| compound | system | functional | remark | result |
|---|---|---|---|---|
| *CH3CCHC(CH2)O → *CH3CCHCCH2 + *O on the Co/Si-terminated CoSi(100) facet | - | rev-vdW-DF2 | this method missed its lab check | activation barrier from the adsorbed reactant 0.87 eV |
| reaction Ni(CH3N(CH2)CH2CH(CH3)O)(dmap)* → Ni(dmap)* + CH3N(CH2)CH2CH(CH3)O* on Ni-terminated δ-Ni2Si(100) (axes b < a < c) | dmap: 1-dimethylamino-2-propoxide | optB88-vdW//rev-vdW-DF2 | the same calculation in rev-vdW-DF2 missed its lab check; the saddle has no imaginary mode on a rigid slab | activation barrier from the adsorbed reactant 0.71 eV |
| the reaction N(CH3)3* → CH3N(CH2)CH3* + H* on Al/Sc-terminated Al3Sc(111) | - | RPBE//rev-vdW-DF2 | - | activation barrier from the adsorbed reactant 1.42 eV; energy of the transition state relative to the gas-phase reactant 1.20 eV |
| CH3C(C)CH* → CH3CC* + CH* on Mo(110) | - | RPBE//rev-vdW-DF2 | - | activation barrier from the adsorbed reactant 0.55 eV |